Simulation summary

- TaB2 (space group I41/amd), (100) surface, 6.4 Å film: HSE06 work function Φ 5.32 eV; vs expt.: TaB2 (P6/mmm): work function = 4.09 eV (298 K)
- TaP (space group I4_1md), substitutional zirconium impurity at the tantalum site, sublattice concentration 1/18: r2SCAN substitution energy -0.46 eV
- CrRbS2O8 (space group P-3): PBEsol largest single-site spin moment (m_max) 2.499 Bohr magnetons
- V2SnO6 (space group P-31m), (11-20) surface, 7.3 Å film: PBEsol theoretical min. direct gap 0.576 eV
- In8PAs7 (space group Cm), substitutional sulfur impurity at the arsenic site (site 4 of 7), sublattice concentration 1/21: N12 (remark: doubtful: it includes the strain energy of another functional's geometry) substitution energy -0.08 eV
- ZrRuIn, (010) film, about 12 Å thick ({001} on the underlying tetragonal axes), with Ga for the outermost In: r2SCAN density of states N(E) averaged over approximately EF ± 0.2 eV 0.779 states/eV per atom
- Ag2Au7 (space group P-31m): SevenNet-l3i5 (machine-learned potential) E_form -0.03 eV atom⁻¹
- LaNiBi (space group F-43m), (110) surface, 4.7 Å film: r²SCAN+rVV10 electron affinity χ 2.62 eV
- AlGa3PSb3 (space group Pmm2), neutral phosphorus vacancy, 32-atom host supercell, chemical potentials taken from the elemental phases: SCAN+rVV10 (remark: doubtful: it includes the strain energy of another functional's geometry) defect formation energy 3.35 eV
- Zn3HgS3Te (space group Cm), neutral sulfur vacancy (site 3 of 3), 32-atom host supercell, chemical potentials taken from the elemental phases: HSE06 (remark: doubtful: it includes the strain energy of another functional's geometry) defect formation energy 3.38 eV
- HfMoN2 (space group P-6m2), neutral Mo-on-N antisite (next to 2 Hf and 3 Mo), 32-atom cell: HSE06 density of states N(E) averaged over approximately EF ± 0.4 eV 0.355 states/eV per atom
- Pt2FeV(001) surface (space group Pmmn), film thickness 9.4 Å: PBEsol+DMFT maximum dynamically screened moment of a d shell in the paramagnetic state 2.474 Bohr magnetons, largest equal-time local magnetic moment of any d shell 2.715 Bohr magnetons
- Y2SSe2 (space group Immm), (010) surface, 11.2 Å film: r2SCAN specific surface energy 0.46 J/m2
- AuCs5Br4 (space group I4/mmm): MACE-MPA-0 (machine-learned potential) (remark: without LO-TO splitting) highest optical phonon frequency at Γ 81 cm⁻¹
- Zr3Sn2Se8(110) surface (space group C2/m), film thickness 6.7 Å: r2SCAN IP 5.35 eV
- Au2K2Cs (space group Cmc2_1): r²SCAN+SOC (remark: doubtful: it includes the strain energy of another functional's geometry) E_form -0.24 eV atom⁻¹
- Sn3RuLa (space group I4mm), substitutional indium impurity at the tin site (6-fold site), sublattice concentration 1/15: r2SCAN density of states N(E) averaged over approximately EF ± 0.4 eV 0.442 states/eV per atom
- BiCa2Sb(11-20) surface (space group R3m), film thickness 4.9 Å: r2SCAN electron affinity χ 3.53 eV
- Mo3NbTi2N6 (space group R3), substitutional zirconium impurity at the titanium site (site 1 of 2), sublattice concentration 1/8: HSE06 substitution energy 0.71 eV
- Cu3AsS4 (space group I-42m), substitutional tin impurity at the copper site (site 1 of 2), sublattice concentration 1/12: r²SCAN+rVV10 substitution energy 1.03 eV
- Au5Ba2As3 (space group C222): LDA density of states N(E) averaged over approximately EF ± 0.4 eV 0.331 states/eV per atom
- AgIrLa2(11-20) surface (space group R-3m), film thickness 8.4 Å: HISS (remark: doubtful: it includes the strain energy of another functional's geometry) specific surface energy 0.89 J/m2
- Li4Cs2AsSb (space group Pmm2), substitutional platinum impurity at the lithium site (next to 1 As, 3 Li and 2 Sb), sublattice concentration 1/16: RS-DDH largest single-site spin moment (m_max) 0.228 Bohr magnetons
- MnCrV3(001) surface (space group Cmcm), film thickness 8.1 Å: r²SCAN-L (remark: doubtful: it includes the strain energy of another functional's geometry) specific surface energy 2.97 J/m2
- TiZrHf2S8 (space group P3m1), neutral antisite zirconium on the hafnium sublattice (site 1 of 2), 36-atom host supercell, chemical potentials taken from the elemental phases: r²SCAN+D3(BJ) defect formation energy 0.05 eV
- CuRu4Nb3 (space group I4/mmm): PET-MAD-S 1.6 (machine-learned potential) E_form -0.27 eV atom⁻¹
- Sr2Pd4Zn5 (space group Fmmm): PBEsol density of states N(E) averaged over approximately EF ± 0.4 eV 0.363 states/eV per atom
- Hf2RuAu6 (space group C2/m), (001) surface, 18.5 Å film: r²SCAN+SOC theoretical band gap Eg 0.00 eV
- Pt3HfMg2 (space group P-3m1), neutral magnesium vacancy (next to 3 Hf, 3 Mg and 8 Pt), 36-atom supercell: LDA density of states N(E) averaged over approximately EF ± 0.4 eV 0.470 states/eV per atom
- Sc5CN4 (space group I4/m), neutral N vacancy, 30-atom cell, from the pure elements: HSE06 (remark: doubtful: it includes the strain energy of another functional's geometry) defect formation energy 0.82 eV
- InAuNi4 (space group F-43m), neutral nickel vacancy, 24-atom supercell: AM05 density of states N(E) averaged over approximately EF ± 0.4 eV 1.089 states/eV per atom, largest single-site spin moment (m_max) 0.211 Bohr magnetons
- Hf4C2SbAs(11-20) surface (space group P-6m2), film thickness 8.4 Å: r²SCAN+D3(BJ)-ATM (remark: doubtful: it includes the strain energy of another functional's geometry) specific surface energy 2.16 J/m2